Task: estimate the HSE06 on r²SCAN geometries result for an O atom (bonded to 2 In, 1 Ga and 1 Zn; to 1 In and 3 Zn without the defect; 2.76 Å from the defect) at an O vacancy with one H 3.5 Å away (charge -1; as H on metal; the missing O was bonded to 1 In and 3 Zn; the metals nearest to the vacant site are In at 1.6 Å, In at 1.8 Å, Zn at 2.0 Å, Zn at 3.6 Å and In at 3.9 Å) in amorphous InGaZnO4 quenched at 270 K/ps (remark: such values missed their lab check; a learned potential made the glass; metals trap two of the electrons, and in HSE06 such forms are almost never as stable as charge +1; includes a lasting rearrangement of the glass).
Answer: NQCC C_Q for ¹⁷O 3.30 MHz